Calculated properties

| compound | case | theory | remark | result |
|---|---|---|---|---|
| gaseous nBu | name: butyl radical | ωB97M-V without VV10//ωB97X-D3(BJ) | not checked against measurements | mean static electronic polarizability 7.98 Å³ |
| an As vacancy near the interface of Al2O3 on cation-terminated In0.5Ga0.5As(001) | 7.9 Å into the In0.5Ga0.5As from interface 2, the lower cation-terminated (001) face of In0.5Ga0.5As against Al2O3, at a site bonded to 2 Ga + 2 In, Fermi level at the VBM of In0.5Ga0.5As, against grey As | r2SCAN | one site in one model; not checked against measurements | formation energy (charge +3) 3.48 eV; formation energy (charge +2) 3.17 eV; formation energy (charge +1) 2.38 eV; formation energy (charge 0) 2.88 eV; formation energy (charge -1) 3.30 eV |
| clean Ru(0001) | ordered monolayer of the alkyne C14H26 (R-C≡CH → RCC* + ½ H2, R = dodecyl) | BEEF-vdW on rev-vdW-DF2 geometries | not checked against measurements; a small difference, which magnifies errors | reaction energy per added molecule (on going from 3.97 to 4.54 per nm², negative if favourable) -2.4 eV; reaction energy per added molecule (on going from 4.54 to 5.29 per nm², negative if favourable) -3.1 eV |
| α-cristobalite SiO2(101) with a single-silanol density of 4.9 nm⁻² | reaction O-H* + TiBr4 → O-TiBr3* + HBr (first ligand exchange), lateral cell size 1.63 nm² | transition-state theory on HSE06-D3(BJ)//r²SCAN+rVV10 | r2SCAN+rVV10 missed its lab check on barriers | log10 of the rate of crossing the barrier in s⁻¹ (from the gas at 1 Torr, per free site, 100 °C) 2.6; log10 of the rate of crossing the barrier in s⁻¹ (from the gas at 1 Torr, per free site, 200 °C) 2.0; log10 of the rate of crossing the barrier in s⁻¹ (from the gas at 1 Torr, per free site, 300 °C) 1.6; log10 of the rate of crossing the barrier in s⁻¹ (from the gas at 1 Torr, per free site, 400 °C) 1.3; log10 of the rate constant of crossing the barrier in s⁻¹ (from the adsorbed state, 100 °C) 4.7; log10 of the rate constant of crossing the barrier in s⁻¹ (from the adsorbed state, 200 °C) 6.2 |